DFT results

[r²SCAN] ZrTiN2 (010) surface (space group Pmmn), thickness t = 6.6 Å (remark: doubtful: it includes the strain energy of another functional's geometry): surface energy per unit area = 1.4 J m⁻²
[MACE-MPA-0 (machine-learned potential)] Co2MnWP2 (space group Pmn21): VRH shear modulus G = 100.8 GPa, Young's modulus E in the Hill approximation = 252.7 GPa, frequency of the highest optical mode at Γ in the computed cell = 412.1 1/cm, excess enthalpy over a mechanical mixture of Pnma CoWP and Pnma CoMnP = 22.60 meV/atom
[GGA-PBEsol] RhCuAl4 (100) surface (space group I422), thickness t = 9.0 Å: average nearest-neighbor distance = 2.477 Å, film thickness (nucleus to nucleus) = 7.568 Å, minimum distance between any two atoms = 2.440 Å
[GGA-PBE] NiIn2 (101) surface (space group I4/mcm), thickness t = 4.2 Å (remark: doubtful): electronic DOS in a window of about ±0.2 eV centered on the Fermi energy = 0.870 states/eV per atom
[PBE+D3(BJ)] HfTiSe4 (space group P-3m1), neutral Ti vacancy, 24-atom supercell: mean outward relaxation of the nearest neighbours around the defect = -0.018 Å, displacement d_max of the most displaced host atom = 0.087 Å
[HSE03] Cd6S3TeSe2 (space group P31m): calculated E_gap = 1.2 eV
[HSE06@PBE] In2GaAlN4 (space group P3m1), (11-20) surface, 5.1 Å film: electron affinity (EA) = 4.5 eV
[HSE06@PBE] BiSbS3 (space group Cm), sheet, 1 layer (remark: doubtful): VBM depth below vacuum = 6.7 eV